crystal, case, theory, remark, atomic s spin population ρs in the PAW sphere [electrons], p-orbital spin population in the atom's PAW sphere [electrons]
amorphous InGaZnO4, "O atom (neighbours Ga at 1.81 Å (which has 4 O), In at 2.07 Å (5 O), In at 2.11 Å (5 O); 3.23 Å from the defect) at an O vacancy (charge +1; the missing O was bonded to 2 In and 1 Ga; nearest metals In at 1.9 Å, In at 2.0 Å, Ga at 2.6 Å, Ga at 2.7 Å and In at 3.5 Å)", LAK on r2SCAN geometries, a learned potential made the glass, 0.004, 0.056